Computed values

crystal, theory, remark, log10 of the forward rate constant in s⁻¹ (200 °C), log10 of the forward rate constant in s⁻¹ (300 °C), log10 of the forward rate constant in s⁻¹ (400 °C), "log10 of the backward rate constant in s⁻¹ (300 °C, per site at unit coverages)"
the reaction CH2CH(CH2)O* → CH2CH(CH)O* + H* on Rh(100), harmonic transition-state theory on optB88-vdW//rev-vdW-DF2, the same calculation in rev-vdW-DF2 missed its lab check on barriers, 6.2, 7.4, 8.3, 7.8